Computed values

PBE predicts that theta-Al2O3 (space group C2/m) (+1.6% biaxial strain in the (001) plane, other dimensions held) has an electron effective mass m* of 0.36 m0. HSE06@PBE gives aluminium trichloride (space group Cmcm) a theoretical E<sub>gap</sub> of 4.4 eV. PBEsol gives InGaAsSb (space group Pm, no. 6) (biaxially strained by -4.5% in the (010) plane) a distance from As to its farthest first-shell neighbor of 2.623 Å and an out-of-plane strain ε<sub>⊥</sub> for the (010) orientation of 3.820 %. PBE gives SiGe (space group Pm) (+2% biaxial strain in the (001) plane) (remark: doubtful) an E(ε) − E(0) of 9.775 meV/atom.